| crystal | space group | case | theory | electron work function [eV] |
|---|---|---|---|---|
| Bi₂GaO₅ (bismuth gallium oxide) | C2/c | (0 0 1)-oriented surface, outermost layer Bi, subsurface O | r²SCAN | 5.64 |
| Ti₃Co₅B₂ (titanium cobalt boride) | P4/mbm | (3 1 0)-oriented surface, outermost layer Ti₂Co₂B₂, subsurface Ti | r²SCAN | 4.22 |
| intermetallic Zr₂VMo₃(101̄1) | R3̄m | outermost layer half a plane of Mo, subsurface Zr | r²SCAN | 3.14 |
| Mg₂MnTi₃S₈ (magnesium manganese titanium sulfide) | R3̄m | (011̄2)-oriented surface, outermost layer Ti₂S₄, subsurface Mg | r²SCAN | 5.00 |